Crystal  Space group  Case  Theory  Remark  Result
charge-compensated La/Sc co-doped polar orthorhombic ZrO2 (Pca2_1) with La on 3.12% and Sc on 3.12% of cation sites and vacancies on 1.56% of O sites  -  relaxed lattice parameters and positions (zero stress), one Zr30LaScO63 SQS, no configurational averaging  r²SCAN+rVV10  -  effective coordination number around La 6.3; mean bond length at La sites 2.398 angstrom; effective coordination number around Zr 6.6; mean bond length at Zr sites 2.143 angstrom; effective coordination number around Sc 6.7; mean bond length at Sc sites 2.172 angstrom
polar orthorhombic (Pca21) Hf0.25Zr0.75O2 with La on 12.5% of the cation sites and compensating vacancies on 3.12% of the O sites  -  stress-free, one quasi-random Zr21Hf7La4O62 cell  r2SCAN  not checked against measurements; the polar phase is strongly distorted  a lattice parameter 5.287 angstrom; lattice parameter b 5.141 angstrom; unit-cell edge c 5.200 angstrom
CH3CHI* on I-precovered Ru(0001), 4.9 I nm⁻²  -  1.02 nm² surface supercell  r²SCAN+rVV10//rev-vdW-DF2  the same calculation in rev-vdW-DF2 missed its lab check on clean surfaces  energy of formation from CH4(g), HI(g) and H2(g) 1.29 eV; adsorption energy penalty vs. the clean surface (positive = weaker binding) -0.64 eV
interstitial H near the interface of pseudomorphic Si on Si0.75Ge0.25(001)  -  6.8 Å deep in the Si from interface 1, bonds to 2 Si at charge +1 vs. 1 Si at charge -1  TASK  one site in one model; a metastable level in HSE06; its depth differs with its charge; the same calculation in HSE06 missed its lab check  thermodynamic charge transition level ε(+1/0) referenced to the Si0.75Ge0.25 valence band maximum 0.52 eV
orthorhombic antimony(III) selenide  -  C interstitial (C_i), chemical potentials referenced to the elemental phases  HSE06  a lower state may be missing; not checked against measurements  defect formation energy at mid-gap 3.35 eV; q minimizing the formation energy E_f(q) at EF = Eg/2 above the VBM -2 e; ΔEf(q = +4) with the Fermi energy at the VBM 1.32 eV; ΔEf(q = +2) with the Fermi energy at the VBM 1.99 eV; ΔEf(q = -2) with the Fermi energy at the VBM 4.80 eV
•Ge≡O3 defect near the GeO2/Ge(111) interface  -  in the amorphous GeO2, 5.9 Å away from interface 2  HSE06  one site in one model; this method missed its lab check  E(0/-1) − EV, with EV of Ge 0.50 eV
wurtzite GaN  P63mc  In on Ga's site next to Mn on Ga's site, charge +2, spin 1, about C1 symmetry, nucleus: Mn with 4 N at 1.78 to 1.82 Å, part of the defect and with the most spin  PBEsol on HSE06 geometries  -  Voronoi atomic spin population ρ 1.766 electrons
HfZrO4 (hafnium zirconate)  Pc, no. 7  substitutional Cr on the Hf site (Cr_Hf), overall spin moment 1 μB when the defect charge is +1, 2 μB when it is 0  HSE06  such energies were too low in their lab check  classical (Franck-Condon) emission energy for radiative electron capture at charge +1 3.22 eV